At the r2SCAN+rVV10 level, initially bare Al(100), after adsorbing 3.1 S per nm² (1.27 nm² cell) (remark: a rebuilt layer, which a real surface needn't reach; from a provisional projection) shows an arithmetic mean of the S-Al ICOHP over added S atoms bonded to 3 Al of -4.66 eV and a mean S-Al bond order (ICOBI) for added S bonded to 3 Al of 0.66.